Relaxed structures from a DFT study of Ag on Ge's site at the 90° Shockley partial in Ge (Fd-3m)

They can include metastable forms and reference structures, such as a clean host or a free molecule. Learned potentials proposed many of the starting structures, and made any amorphous part.

The defect in the dipole's cell (AgGe575, net moment 1 μB), relaxed in r2SCAN:
576
Lattice="19.6782 -19.7375 0.0104 21.9969 19.7375 -0.0297 0 0 16.0607" pbc="T T T"
Ge 20.505 -16.855 0.02
Ge 22.786 -16.019 0.016
Ge 15.732 -13.571 0.015
Ge 22.694 -13.561 0.01
Ge 18.051 -12.74 0.016
Ge 24.973 -12.696 0.005
Ge 11.01 -10.305 0.018
Ge 18.019 -10.271 0.01
Ge 24.941 -10.255 0
Ge 20.342 -9.45 0.006
Ge 20.373 -6.987 0.006
Ge 15.731 -6.159 0.002
Ge 22.698 -6.163 0
Ge 29.56 -6.218 0.001
Ge 8.613 -6.147 0.01
Ge 29.583 -3.776 -0.009
Ge 36.285 -3.751 0.002
Ge 8.528 -3.669 -0.001
Ge 15.834 -3.688 0.001
Ge 22.807 -3.701 0
Ge 3.827 -2.878 0.024
Ge 18.206 -2.876 0
Ge 31.826 -2.9 0.043
Ge 18.527 -0.424 0.007
Ge 38.28 -0.435 -0.01
Ge 1.131 0.416 0.039
Ge 20.865 0.418 -0.012
Ge 35.51 2.816 0.007
Ge 7.675 2.919 -0.005
Ge 21.157 2.871 -0.001
Ge 14.36 3.024 0.014
Ge 30.65 3.536 0.028
Ge 23.507 3.698 -0.001
Ge 37.818 3.699 -0.004
Ge 16.662 3.772 0
Ge 30.666 6.056 0.015
Ge 16.721 6.209 0.003
Ge 23.613 6.161 -0.003
Ge 33.005 6.924 -0.005
Ge 19.027 7.013 -0.004
Ge 25.956 6.967 0.001
Ge 25.984 9.438 -0.002
Ge 19.045 9.461 0
Ge 14.451 10.274 0.018
Ge 21.349 10.285 -0.007
Ge 28.318 10.253 0.009
Ge 14.418 12.714 0.049
Ge 21.311 12.743 -0.007
Ge 28.291 12.733 -0.004
Ge 16.702 13.544 -0.005
Ge 23.618 13.564 -0.009
Ge 23.52 16.025 -0.008
Ge 18.875 16.842 -0.003
Ge 3.497 -0.413 0.086
Ge 7.952 0.45 0.073
Ge 13.926 0.646 0.273
Ag 32.478 -0.503 0.639
Ge 11.606 0.652 1.304
Ge 11.044 3.005 1.84
Ge 12.197 -6.085 1.944
Ge 12.233 -3.578 1.875
Ge 34.743 -0.513 1.943
Ge 24.362 0.398 1.932
Ge 8.718 7.073 1.935
Ge 17.043 -16.851 2.026
Ge 19.339 -16.014 2.027
Ge 19.235 -13.557 2.02
Ge 26.126 -13.523 1.998
Ge 14.512 -12.793 2.024
Ge 21.537 -12.732 2.015
Ge 14.504 -10.297 2.013
Ge 21.501 -10.274 2.011
Ge 28.377 -10.24 1.978
Ge 16.842 -9.461 2.02
Ge 30.691 -9.481 1.997
Ge 9.84 -9.443 2.026
Ge 23.804 -9.44 2.01
Ge 30.682 -7.056 2.001
Ge 16.875 -6.981 2.021
Ge 23.832 -6.989 2.007
Ge 9.844 -6.931 2.012
Ge 19.22 -6.168 2.015
Ge 26.142 -6.174 1.997
Ge 5.033 -3.69 2.036
Ge 19.327 -3.7 2.018
Ge 26.234 -3.721 1.999
Ge 21.677 -2.874 2.004
Ge 28.551 -2.937 2.024
Ge 35.182 -2.925 2.031
Ge 7.355 -2.828 2.044
Ge 14.677 -2.815 1.986
Ge 28.95 -0.493 1.966
Ge 21.981 -0.42 1.987
Ge 17.493 0.427 2.034
Ge 39.363 0.423 1.994
Ge 4.267 2.888 2.017
Ge 17.72 2.885 2.011
Ge 24.669 2.853 1.991
Ge 34.203 3.534 2.017
Ge 27.067 3.63 1.986
Ge 20.043 3.708 2.007
Ge 6.511 3.771 1.98
Ge 13.273 3.903 1.994
Ge 27.135 6.114 1.995
Ge 34.17 6.054 2.004
Ge 20.146 6.166 2.003
Ge 13.299 6.309 2.006
Ge 29.499 6.903 2.031
Ge 15.607 7.046 2.009
Ge 22.467 6.995 2.002
Ge 29.512 9.414 2.012
Ge 15.607 9.476 2.017
Ge 22.499 9.457 2.002
Ge 17.9 10.293 2.005
Ge 24.822 10.277 2.001
Ge 17.857 12.738 2.004
Ge 24.794 12.745 2.001
Ge 20.147 13.561 2.001
Ge 27.116 13.577 2.003
Ge 20.044 16.012 1.997
Ge 22.325 16.85 1.996
Ge 22.014 19.312 2.005
Ge 32.947 -6.194 2.066
Ge 32.892 -3.733 2.091
Ge 15.179 -0.382 2.082
Ge 4.672 0.436 2.091
Ge 31.779 2.7 2.095
Ge 7.086 -0.355 2.198
Ge 31.255 0.266 2.643
Ge 11.743 -0.355 3.607
Ge 11.13 -2.765 3.91
Ge 27.722 0.354 3.918
Ge 35.863 0.396 3.923
Ge 9.889 3.857 3.861
Ge 9.874 6.281 3.919
Ge 20.513 -16.85 4.035
Ge 22.792 -16.01 4.033
Ge 15.74 -13.571 4.027
Ge 22.691 -13.559 4.024
Ge 18.057 -12.742 4.027
Ge 24.979 -12.727 4.016
Ge 11.007 -10.305 4.03
Ge 18.025 -10.277 4.023
Ge 24.939 -10.283 4.013
Ge 20.345 -9.456 4.019
Ge 27.231 -9.464 3.995
Ge 13.336 -9.43 4.011
Ge 20.376 -6.995 4.017
Ge 27.232 -7.036 4.006
Ge 13.351 -6.924 3.987
Ge 29.543 -6.303 4.011
Ge 22.696 -6.166 4.013
Ge 8.683 -6.059 4.03
Ge 15.712 -6.129 4.026
Ge 29.56 -3.897 4.025
Ge 36.311 -3.757 4.033
Ge 22.799 -3.708 4.008
Ge 15.787 -3.647 4.033
Ge 8.67 -3.536 4.024
Ge 3.799 -2.887 4.032
Ge 18.182 -2.861 4.026
Ge 25.122 -2.89 4.001
Ge 3.476 -0.423 4.039
Ge 25.386 -0.438 3.97
Ge 38.237 -0.429 3.981
Ge 1.147 0.425 4.017
Ge 20.876 0.417 4.025
Ge 28.183 2.792 4.03
Ge 35.516 2.85 4.012
Ge 14.296 2.912 3.978
Ge 21.168 2.872 4.009
Ge 7.623 3.018 4.014
Ge 16.607 3.717 4.013
Ge 23.518 3.696 3.995
Ge 37.831 3.703 4.003
Ge 16.698 6.172 4.013
Ge 23.624 6.164 4.001
Ge 33.002 6.922 4.016
Ge 19.008 6.99 4.008
Ge 25.97 6.974 3.996
Ge 12.161 7.077 4.01
Ge 19.034 9.442 4.006
Ge 12.151 9.498 4.015
Ge 26.003 9.454 4.001
Ge 14.455 10.276 4.021
Ge 21.339 10.273 4.009
Ge 28.342 10.287 4.008
Ge 14.431 12.709 4.04
Ge 21.303 12.73 4.007
Ge 28.339 12.786 4.004
Ge 16.712 13.539 4.021
Ge 23.607 13.554 4.005
Ge 23.501 16.012 4.001
Ge 18.89 16.849 4.003
Ge 18.502 -0.407 4.081
Ge 14.037 0.449 4.061
Ge 30.63 3.534 4.124
Ge 30.656 6.058 4.069
Ge 31.781 -2.978 4.183
Ge 8.053 0.629 4.3
Ge 31.201 -0.666 4.911
Ge 10.362 0.642 5.342
Ge 28.866 -0.654 5.81
Ge 10.925 2.984 5.869
Ge 17.03 -16.859 6.047
Ge 19.33 -16.025 6.045
Ge 19.228 -13.565 6.039
Ge 26.124 -13.51 6.038
Ge 14.558 -12.738 6.034
Ge 21.531 -12.741 6.034
Ge 14.528 -10.26 6.018
Ge 21.491 -10.285 6.03
Ge 28.385 -10.257 5.997
Ge 23.794 -9.46 6.02
Ge 30.684 -9.459 6.032
Ge 9.837 -9.447 6.038
Ge 16.861 -9.444 6.027
Ge 16.89 -6.975 6.022
Ge 23.81 -7.013 6.022
Ge 30.68 -7.038 6.039
Ge 9.842 -6.94 6.035
Ge 19.231 -6.165 6.022
Ge 26.114 -6.212 6.014
Ge 12.191 -6.091 6.01
Ge 26.165 -3.778 6.019
Ge 5.016 -3.712 6.029
Ge 19.339 -3.703 6.02
Ge 12.219 -3.587 5.985
Ge 28.463 -3.038 6.009
Ge 21.686 -2.873 6.016
Ge 35.176 -2.917 6.035
Ge 7.318 -2.824 6.02
Ge 21.99 -0.421 6.021
Ge 34.927 -0.447 5.991
Ge 24.328 0.419 5.993
Ge 39.389 0.418 5.981
Ge 4.272 2.899 6.03
Ge 17.706 2.879 6.023
Ge 24.639 2.872 6.013
Ge 13.235 3.747 5.994
Ge 20.038 3.701 6.013
Ge 27.014 3.676 6.008
Ge 34.324 3.675 6.043
Ge 6.522 3.792 6.043
Ge 27.113 6.147 6.014
Ge 34.234 6.148 6.023
Ge 13.269 6.193 6.001
Ge 20.143 6.163 6.014
Ge 29.469 6.949 6.041
Ge 8.733 7.048 5.954
Ge 15.572 7.004 6.017
Ge 22.469 6.983 6.011
Ge 15.589 9.448 6.026
Ge 22.498 9.446 6.012
Ge 29.499 9.442 6.023
Ge 17.894 10.255 6.014
Ge 24.821 10.263 6.01
Ge 17.865 12.698 6.011
Ge 24.789 12.731 6.009
Ge 20.147 13.557 6.014
Ge 27.107 13.558 6.009
Ge 20.053 16.014 6.011
Ge 22.338 16.851 6.012
Ge 22.063 19.32 6.004
Ge 32.979 -6.26 6.074
Ge 32.957 -3.838 6.124
Ge 14.632 -2.813 6.066
Ge 6.806 -0.385 6.128
Ge 4.504 0.431 6.07
Ge 17.322 0.433 6.091
Ge 32.002 2.8 6.141
Ge 14.896 -0.344 6.2
Ge 32.663 0.405 6.496
Ge 10.229 -0.388 7.621
Ge 10.851 -2.802 7.917
Ge 27.887 0.35 7.866
Ge 9.891 3.841 7.91
Ge 22.792 -16.016 8.048
Ge 15.737 -13.564 8.048
Ge 22.698 -13.558 8.041
Ge 18.055 -12.736 8.047
Ge 24.976 -12.692 8.037
Ge 11.007 -10.297 8.05
Ge 18.021 -10.269 8.041
Ge 24.947 -10.25 8.032
Ge 13.344 -9.454 8.027
Ge 20.342 -9.449 8.037
Ge 27.248 -9.433 8.005
Ge 13.376 -6.965 8.002
Ge 20.37 -6.987 8.037
Ge 27.267 -6.993 8.02
Ge 15.73 -6.157 8.032
Ge 22.693 -6.164 8.031
Ge 29.576 -6.193 8.041
Ge 8.611 -6.145 8.04
Ge 36.327 -3.794 8.016
Ge 8.527 -3.668 8.03
Ge 15.832 -3.687 8.031
Ge 22.794 -3.702 8.031
Ge 29.61 -3.748 8.048
Ge 18.204 -2.875 8.029
Ge 25.122 -2.879 8.021
Ge 18.525 -0.422 8.034
Ge 25.484 -0.431 7.961
Ge 38.355 -0.434 8.009
Ge 20.861 0.42 8.011
Ge 36.048 0.375 7.973
Ge 28.2 2.813 7.985
Ge 35.531 2.817 8.049
Ge 7.674 2.917 8.026
Ge 21.153 2.873 8.026
Ge 14.361 3.023 8.043
Ge 23.501 3.7 8.022
Ge 37.833 3.707 8.036
Ge 16.662 3.773 8.028
Ge 30.648 6.088 8.039
Ge 16.72 6.212 8.027
Ge 23.61 6.162 8.024
Ge 9.866 6.263 7.963
Ge 32.998 6.935 8.026
Ge 12.165 7.038 8.004
Ge 19.028 7.01 8.024
Ge 25.953 6.97 8.025
Ge 25.982 9.44 8.025
Ge 12.159 9.458 8.01
Ge 19.046 9.458 8.026
Ge 14.459 10.256 8.041
Ge 21.351 10.281 8.021
Ge 28.316 10.255 8.034
Ge 21.314 12.738 8.021
Ge 28.289 12.736 8.024
Ge 16.722 13.509 8.014
Ge 23.62 13.561 8.02
Ge 23.522 16.021 8.02
Ge 18.899 16.835 8.021
Ge 20.513 -16.854 8.053
Ge 3.829 -2.881 8.053
Ge 3.51 -0.415 8.119
Ge 1.153 0.418 8.077
Ge 7.949 0.448 8.104
Ge 30.617 3.586 8.06
Ge 14.436 12.686 8.071
Ge 31.923 -2.977 8.162
Ge 13.929 0.644 8.303
Ge 32.512 -0.646 8.734
Ge 11.608 0.65 9.334
Ge 34.805 -0.637 9.803
Ge 12.234 -3.576 9.906
Ge 11.045 3.003 9.87
Ge 26.125 -13.528 10.028
Ge 21.538 -12.731 10.046
Ge 14.5 -10.3 10.043
Ge 21.501 -10.274 10.041
Ge 28.375 -10.251 10.008
Ge 30.689 -9.498 10.025
Ge 23.803 -9.44 10.04
Ge 30.681 -7.081 10.03
Ge 23.828 -6.988 10.037
Ge 9.843 -6.927 10.044
Ge 19.215 -6.169 10.046
Ge 26.137 -6.171 10.026
Ge 12.197 -6.082 9.975
Ge 19.32 -3.701 10.049
Ge 26.225 -3.718 10.027
Ge 35.223 -3.03 10.045
Ge 21.666 -2.873 10.036
Ge 14.678 -2.813 10.017
Ge 28.776 -0.454 9.972
Ge 21.956 -0.418 10.021
Ge 24.322 0.409 9.972
Ge 39.39 0.421 10.031
Ge 4.267 2.885 10.049
Ge 17.721 2.889 10.042
Ge 24.652 2.861 10.021
Ge 34.171 3.523 10.039
Ge 27.045 3.646 10.016
Ge 20.044 3.709 10.039
Ge 6.511 3.767 10.011
Ge 13.275 3.9 10.025
Ge 34.159 6.047 10.028
Ge 27.126 6.128 10.025
Ge 20.146 6.167 10.036
Ge 13.301 6.305 10.036
Ge 15.61 7.039 10.039
Ge 22.468 6.993 10.034
Ge 8.716 7.065 9.965
Ge 29.506 9.427 10.041
Ge 15.612 9.467 10.048
Ge 22.498 9.456 10.034
Ge 17.906 10.283 10.035
Ge 24.822 10.275 10.033
Ge 17.867 12.725 10.036
Ge 24.793 12.743 10.033
Ge 20.154 13.555 10.031
Ge 27.115 13.575 10.035
Ge 20.053 16.005 10.028
Ge 22.332 16.845 10.027
Ge 22.032 19.308 10.038
Ge 17.053 -16.855 10.061
Ge 19.345 -16.014 10.06
Ge 19.236 -13.557 10.052
Ge 14.504 -12.797 10.053
Ge 16.839 -9.464 10.051
Ge 9.838 -9.438 10.058
Ge 16.872 -6.983 10.052
Ge 32.97 -6.29 10.113
Ge 5.031 -3.692 10.069
Ge 28.537 -2.917 10.058
Ge 7.354 -2.829 10.076
Ge 15.183 -0.381 10.114
Ge 4.672 0.433 10.129
Ge 17.498 0.429 10.067
Ge 31.701 2.764 10.132
Ge 29.487 6.924 10.061
Ge 32.957 -3.872 10.159
Ge 7.086 -0.357 10.232
Ge 31.065 0.359 10.379
Ge 11.744 -0.355 11.638
Ge 11.13 -2.764 11.941
Ge 35.797 0.349 11.884
Ge 9.89 3.853 11.892
Ge 9.874 6.277 11.949
Ge 24.976 -12.73 12.046
Ge 24.935 -10.287 12.042
Ge 20.34 -9.46 12.049
Ge 27.227 -9.469 12.022
Ge 13.334 -9.431 12.041
Ge 20.372 -6.998 12.046
Ge 27.226 -7.043 12.031
Ge 13.35 -6.925 12.017
Ge 29.535 -6.312 12.029
Ge 22.69 -6.166 12.042
Ge 29.561 -3.908 12.038
Ge 22.792 -3.709 12.036
Ge 25.111 -2.884 12.026
Ge 25.349 -0.427 12.01
Ge 38.198 -0.439 11.974
Ge 27.664 0.377 11.967
Ge 35.49 2.816 12.019
Ge 14.297 2.913 12.01
Ge 21.168 2.873 12.045
Ge 7.624 3.016 12.045
Ge 16.608 3.718 12.046
Ge 23.519 3.697 12.036
Ge 37.81 3.683 12.025
Ge 16.699 6.173 12.048
Ge 23.623 6.165 12.037
Ge 32.996 6.918 12.044
Ge 19.009 6.991 12.043
Ge 25.97 6.974 12.035
Ge 12.161 7.071 12.04
Ge 19.033 9.444 12.044
Ge 12.153 9.49 12.043
Ge 26.002 9.455 12.036
Ge 21.339 10.272 12.043
Ge 28.342 10.287 12.046
Ge 21.301 12.73 12.044
Ge 28.338 12.786 12.038
Ge 23.606 13.552 12.04
Ge 23.498 16.01 12.038
Ge 18.899 16.846 12.034
Ge 20.514 -16.853 12.068
Ge 22.792 -16.012 12.065
Ge 15.728 -13.586 12.054
Ge 22.689 -13.561 12.055
Ge 18.047 -12.751 12.056
Ge 11.006 -10.307 12.059
Ge 18.019 -10.284 12.052
Ge 8.682 -6.059 12.063
Ge 15.712 -6.13 12.057
Ge 36.332 -3.777 12.079
Ge 15.787 -3.647 12.065
Ge 8.669 -3.536 12.056
Ge 3.797 -2.889 12.067
Ge 18.181 -2.86 12.059
Ge 3.471 -0.424 12.077
Ge 18.504 -0.406 12.119
Ge 1.141 0.421 12.059
Ge 14.039 0.449 12.093
Ge 20.878 0.418 12.07
Ge 28.16 2.811 12.057
Ge 30.64 6.083 12.1
Ge 14.465 10.247 12.064
Ge 14.447 12.67 12.091
Ge 16.719 13.522 12.053
Ge 31.793 -3.019 12.16
Ge 30.595 3.582 12.161
Ge 8.054 0.627 12.333
Ge 31.238 -0.658 12.627
Ge 10.364 0.641 13.374
Ge 28.945 -0.651 13.756
Ge 10.926 2.984 13.901
Ge 14.522 -10.271 14.046
Ge 28.382 -10.258 14.025
Ge 23.791 -9.46 14.049
Ge 23.809 -7.012 14.049
Ge 26.113 -6.206 14.037
Ge 12.191 -6.093 14.041
Ge 26.169 -3.769 14.033
Ge 12.22 -3.588 14.016
Ge 28.468 -3.026 14.013
Ge 35.152 -2.921 14.05
Ge 34.887 -0.459 13.982
Ge 39.323 0.405 14.007
Ge 13.235 3.748 14.027
Ge 20.04 3.701 14.049
Ge 34.221 6.12 14.047
Ge 13.269 6.194 14.034
Ge 20.144 6.163 14.049
Ge 8.732 7.046 13.983
Ge 22.469 6.984 14.046
Ge 22.498 9.447 14.047
Ge 24.822 10.263 14.046
Ge 24.788 12.731 14.043
Ge 20.141 13.561 14.05
Ge 27.107 13.558 14.044
Ge 22.331 16.852 14.048
Ge 22.021 19.317 14.034
Ge 17.015 -16.866 14.069
Ge 19.319 -16.031 14.071
Ge 19.221 -13.571 14.067
Ge 26.123 -13.511 14.067
Ge 14.545 -12.755 14.06
Ge 21.526 -12.745 14.063
Ge 21.488 -10.287 14.059
Ge 9.838 -9.45 14.07
Ge 16.856 -9.451 14.057
Ge 30.683 -9.464 14.057
Ge 16.888 -6.979 14.053
Ge 30.675 -7.04 14.06
Ge 9.843 -6.943 14.066
Ge 32.972 -6.262 14.1
Ge 19.23 -6.167 14.054
Ge 32.922 -3.834 14.146
Ge 5.015 -3.713 14.062
Ge 19.341 -3.704 14.052
Ge 21.689 -2.873 14.05
Ge 7.317 -2.824 14.052
Ge 14.632 -2.813 14.098
Ge 22.002 -0.422 14.068
Ge 4.503 0.431 14.103
Ge 17.322 0.433 14.126
Ge 24.345 0.415 14.055
Ge 31.966 2.747 14.121
Ge 4.272 2.899 14.061
Ge 17.707 2.879 14.057
Ge 24.645 2.87 14.053
Ge 34.292 3.636 14.056
Ge 27.02 3.672 14.056
Ge 6.522 3.792 14.073
Ge 27.117 6.144 14.054
Ge 29.473 6.945 14.087
Ge 15.574 7 14.057
Ge 15.591 9.442 14.073
Ge 29.501 9.439 14.062
Ge 17.891 10.263 14.055
Ge 17.857 12.708 14.059
Ge 20.046 16.018 14.053
Ge 6.806 -0.385 14.162
Ge 14.896 -0.344 14.233
Ge 32.589 0.315 14.334
Ge 10.231 -0.389 15.652
Ge 10.851 -2.803 15.948
Ge 28.025 0.317 15.897
Ge 9.891 3.845 15.941
Ge 27.242 -9.441 16.033
Ge 13.377 -6.967 16.032
Ge 27.254 -7.003 16.044
Ge 25.141 -2.879 16.049
Ge 25.57 -0.44 15.997
Ge 35.938 0.362 16.035
Ge 28.231 2.79 16.02
Ge 9.865 6.268 15.994
Ge 12.163 7.044 16.035
Ge 12.156 9.468 16.042
Ge 13.345 -9.458 16.056
